Computed values

| formula | symmetry | theory | shortest Cr–neighbor distance in the first coordination shell [Å] | longest center-to-vertex distance in the Cr coordination polyhedron [Å] |
|---|---|---|---|---|
| vanadium chromium tantalum carbide V2CrTa3C6 | C2/m, monoclinic | DFT-PBEsol | 2.096 | 2.096 |
| tantalum niobium chromium carbide Ta4NbCr3C4 | Pm, monoclinic | DFT (r2SCAN) | 1.998 | 2.029 |
| chromium ruthenium phosphide Cr3Ru3P2 | Pm, monoclinic | DFT-PBEsol | 2.263 | 2.891 |